silver copper aluminum sulfide (AgCuAl2S4) [I-42m] by SOGGA11 → mean electron effective mass 0.21 electron masses
hafnium titanium rhodium arsenide (HfTi3Rh4As4) [P-43m] by r2SCAN+rVV10 → mean electron effective mass 0.62 electron masses
SrCaN12 [F222] by SG4 → mean electron effective mass 0.81 electron masses
strontium barium telluride (Sr4BaTe5) [I4/mmm] by PBEsol → mean electron effective mass 0.35 electron masses
Al1 In1 O7 Si2 [C2] by r²SCAN → mean electron effective mass 0.45 electron masses
Ga2 S4 Te1 [C2/m] by r2SCAN+D3(BJ) → mean electron effective mass 0.40 electron masses
B1 LiCl by GLLB-SC → mean electron effective mass 0.49 electron masses
Al1 P1 S4 [I-4] by TASK → mean electron effective mass 0.88 electron masses
magnesium cadmium platinum oxide (MgCdPt2O6) [R3] by r²SCAN → mean electron effective mass 1.27 electron masses
InGa4N5 [R3m] by r²SCAN → mean electron effective mass 0.13 electron masses
Mg2CdZnSeS3 [Cm] by PBEsol → mean electron effective mass 0.19 electron masses
ScGaSe2O6F2 [Pm] by r2SCAN+D3(BJ)-ATM → mean electron effective mass 0.75 electron masses
K6 O2 Se1 [P-31m] by r²SCAN → mean electron effective mass 0.39 electron masses
indium gallium vanadium oxide (InGaV2O8) [C2/m] by PBEsol → mean electron effective mass 2.79 electron masses
lead zinc selenide (Pb2ZnSe3) [Cc] by PBEsol → mean electron effective mass 0.85 electron masses
yttrium indium oxide (YInO3) [R3c] by mTASK → mean electron effective mass 0.44 electron masses
LiCaScF6 [P3] by HSE06 (remark: doubtful) → mean electron effective mass 4.20 electron masses
magnesium bismuth oxide (MgBi4O8) [P-1] by PBEsol+D3(BJ) → mean electron effective mass 0.62 electron masses
Au3 Nb1 Se3 Te1 [R3m] by r²SCAN → mean electron effective mass 0.26 electron masses
Br2 F4 Rb2 Te1 [I4/mmm] by MS2 (remark: doubtful) → mean electron effective mass 0.63 electron masses
Al2Te2S [P1] by r2SCAN+D3(BJ) → mean electron effective mass 0.44 electron masses
Mg2HgZnS4 [P-4m2] by BEEF-vdW → mean electron effective mass 0.21 electron masses
potassium lead bromide (K2PbBr4) [C2/m] by TPSS → mean electron effective mass 0.67 electron masses
Cd1 Mg1 S1 Se1 [Pc] by PBEsol+D3(BJ) → mean electron effective mass 0.16 electron masses